DFT results

formula  symmetry  case  method  remark  result
Ir(111), with a quarter layer of O in fcc hollows (2×2)  -  Cl atom (bonded to B, and to Ir of the surface; one of 2 alike) of intact adsorbed BCl3, coverage 0.98 per nm²  r²SCAN ΔSCF on r²SCAN+rVV10 geometries  its lab check passed, but had no case like this; partly dissociated, with a bond stretched by over 18%; a bond of the surface opens  core-level Cl 2p3/2 binding energy (from the Fermi level, calibrated to one measured line) 198.07 eV
CH3CH(CH3)CH2CH(CH3)CH3 adsorbate on Ru(10-15)  -  -  detailed balance with unit sticking on r²SCAN+rVV10//rev-vdW-DF2  the same calculation in rev-vdW-DF2 missed its lab check on binding energies  log10 of the desorption rate constant in s⁻¹ (200 °C) 1.6; log10 of the desorption rate constant in s⁻¹ (300 °C) 4.3; log10 of the desorption rate constant in s⁻¹ (400 °C) 6.1
amorphous gallium zinc oxide (Ga:Zn = 1:1 in atomic ratio) with interstitial oxygen  -  at a site where it rests at charge 0 as a peroxide ion, with O bonded to Zn at 1.96 Å, Zn at 1.98 Å, and O bonded to Ga at 1.91 Å, Zn at 2.17 Å  DD-PBE0  a learned potential made the glass; not checked against measurements, and a related check on crystals missed; a single hole may be bound too weakly; one site in one model  effective correlation energy U -0.61 eV
gaseous InHCl  -  name: chlorohydridoindium  ωB97M-V//ωB97X-D3(BJ)  -  In 5s share of the orbital emptied by vertical ionization 32 %; In 5p share of the orbital emptied by vertical ionization 31 %; H 1s share of the orbital emptied by vertical ionization 17 %; Cl 3p share of the orbital emptied by vertical ionization 14 %; share of the orbital emptied by vertical ionization that lies outside the free atoms' occupied shells 7 %; root-mean-square radius of the orbital emptied by vertical ionization 1.9 Å
HfO2:Lu,Nb (12.5 and 12.5 cat%, respectively) in the monoclinic P21/c phase  -  stress-free, one quasi-random Hf24Lu4Nb4O64 cell  r²SCAN+rVV10  -  density 9.638 g/cm³; effective polar phonon frequency 336 cm-1
tetragonal HfGeTe  P4/nmm, no. 129  r2SCAN structure  r²SCAN + SOC + Boltzmann transport with a constant mean free path  the same calculation in r2SCAN missed its lab check; so anisotropic that a polycrystal's value can lie far from the mean  apparent carrier density from the size of the mean Hall coefficient at 295 K 0.728 ×10²² cm⁻³; Hall mobility at 295 K per nm of mean free path 2.74 cm²/(V s)
tetragonal (P42/nmc) HfO2 with Al on 12.5% of the cation sites and compensating vacancies on 3.12% of the O sites, with the dopants clustered on neighbouring sites  -  stress-free, Hf28Al4O62 cell  GGA-PBEsol  the same calculation in r2SCAN+rVV10 missed its lab check; the tetragonal cell is distorted, and is tetragonal only on average  energy relative to the polar Pca21 phase -0.7 meV per formula unit
NEt3 adsorbed on Mo(110), with half a layer of O in threefold hollows (2×1)  -  coverage 0.89 per nm², intact  vdW-DF2  not checked against measurements  adsorption energy (negative if bound) -0.69 eV
the gas-phase reaction Y(OiPr)3 → Y(OiPr)2 + OiPr  -  -  a collision-limit estimate on ωB97M(2)//PBE0-D3(BJ)  not checked against measurements  log10 of an upper bound on the high-pressure rate constant in s⁻¹ (200 °C) -32.2; log10 of an upper bound on the high-pressure rate constant in s⁻¹ (300 °C) -23.2; log10 of an upper bound on the high-pressure rate constant in s⁻¹ (400 °C) -17.0
nitrogen substituting for oxygen in amorphous InGaZnO4  -  at an O site originally bonded to Ga at 1.89 Å, Zn at 2.02 Å, In at 2.18 Å, Fermi level at the conduction band minimum, against ½N2 and ½O2  r²SCAN  a learned potential made the glass; not checked against measurements, and a related check on crystals missed; one site in one model  formation energy (charge +1) 5.73 eV; formation energy (charge -1) 3.90 eV
hydroxylated (101) face of α-cristobalite (SiO2) bearing 4.9 Q³ silanols per nm²  -  etch step (*O)3SnF + HF(g) + H2O(g) → (*O)2SnF2···*OH + H2O(g) (HF adding across the Sn-O back bond, with H2O as the proton's relay; Sn in place of the reacting Si atom), 1.63 nm² cell  r²SCAN+rVV10  -  highest occupied level of the slab (before the step, relative to vacuum) -8.28 eV; lowest unoccupied level of the slab (before the step, relative to vacuum) -3.31 eV; highest occupied level of the slab (after the step, with any gaseous product gone, relative to vacuum) -8.37 eV; lowest unoccupied level of the slab (after the step, with any gaseous product gone, relative to vacuum) -3.53 eV
TS for the gas-phase reaction of MoOCl4 with Si(OCH3)(OSiH3)3 to give MoO(CH3O)Cl3 and SiCl(OSiH3)3  -  singlet path; second reactant: a molecular model of a methoxy group; surface modeled: silica  ωB97X-D3(BJ)  -  magnitude of the imaginary frequency 69 cm-1; total Hirshfeld charge on the first reactant's atoms 0.10 e